Compound & Case & Method & Remark & Result \\
\hline
bare Mo(110) slab & S atom (bonded to H and C, and to 2 Mo of the surface) of intact adsorbed BuSH, surface coverage 0.89 nm⁻² & r2SCAN ΔSCF on r2SCAN+rVV10 geometries & its lab check passed, but had no case like this; at best metastable, as a reacted form is lower & binding energy E$_b$ of the sulfur 2p3/2 level with respect to the Fermi energy after calibration to one experimental line 164.00 eV \\
Ru(0001) surface with a 1/4 ML p(2×2) oxygen adlayer in hcp hollow sites & S atom (in F3S; bonded to 3 F, and to Ru of the surface) of reacted SF4 (split into F3S (on Ru) and F (on Ru)), surface coverage 0.99 nm⁻² & PBEsol ΔSCF on r2SCAN+rVV10 geometries & its lab check passed, but had no case like this; other products may be lower & binding energy E$_b$ of the sulfur 2p3/2 level with respect to the Fermi energy after calibration to one experimental line 166.97 eV \\
amorphous Al2O3 with 7.2 OH per nm² & S atom (bonded to H and C, and to Al of the surface) of intact adsorbed MeSH, coverage 0.90 per nm² & r2SCAN ΔSCF on r2SCAN+rVV10 geometries & its lab check passed, but had no case like this; one small patch, and a learned potential made the glass; the surface is metastable, as it has a lower form & sulfur 2p3/2 ionisation energy referred to the adsorbate-free surface's vacuum level after calibration against a single measured line 169.62 eV \\
α-cristobalite SiO$_2$(101) with 4.9 Q³ silanols/nm² & S atom (in a molecule with no bond to the surface; bonded to H and C; accepting an H bond from O) of intact adsorbed PhSH, surface coverage 0.61 nm⁻² & PBEsol ΔSCF on r2SCAN+rVV10 geometries & its lab check passed, but had no case like this & sulfur 2p3/2 ionisation energy referred to the adsorbate-free surface's vacuum level after calibration against a single measured line 169.23 eV \\
hydroxylated hexagonal La2O3(0001), with 10.0 OH per nm² & S atom (in CH3O3S; bonded to 3 O and C) of the adsorbed product of the step OH* + MeSO3H → O3SMe* + H2O, coverage 0.83 per nm² & PBEsol ΔSCF on r2SCAN+rVV10 geometries & its lab check passed, but had no case like this; one of several forms of this termination; the surface is metastable, as it has a lower form; the product may have lower forms; a little less sure, as it converged slowly & sulfur 2p3/2 ionisation energy referred to the adsorbate-free surface's vacuum level after calibration against a single measured line 172.18 eV \\
clean TiN(100) slab & S atom (bonded to H and C, and to Ti of the surface) of intact adsorbed EtSH, surface coverage 0.86 nm⁻² & RPBE ΔSCF on r2SCAN+rVV10 geometries & its lab check passed, but had no case like this & binding energy E$_b$ of the sulfur 2p3/2 level with respect to the Fermi energy after calibration to one experimental line 164.24 eV \\
bare, unpassivated (001) surface of the monoclinic polymorph of HfO$_2$ & S atom (in C2H5S; bonded to C, and to 2 Hf of the surface) of reacted EtSH (split into C2H5S (on Hf) and H (on O)), surface coverage 0.95 nm⁻² & r2SCAN ΔSCF on r2SCAN+rVV10 geometries & its lab check passed, but had no case like this; the surface is metastable, as it has a lower form; other products may be lower & sulfur 2p3/2 ionisation energy referred to the adsorbate-free surface's vacuum level after calibration against a single measured line 167.31 eV \\
Si(100)-(2×1):H with H–Si–Si–H dimers & S atom (in F4S, which has no bond to the surface; bonded to 4 F) of reacted SF6 (split into F4S (with no bond to the surface) and 2 × F (on Si)), surface coverage 0.85 nm⁻² & PBEsol ΔSCF on r2SCAN+rVV10 geometries & its lab check passed, but had no case like this; other products may be lower; less sure, as electrons probably drifted into a level that the hole pulls down; a charge-transfer final state, so the main line may lie higher & sulfur 2p3/2 ionisation energy referred to the adsorbate-free surface's vacuum level after calibration against a single measured line 173.69 eV \\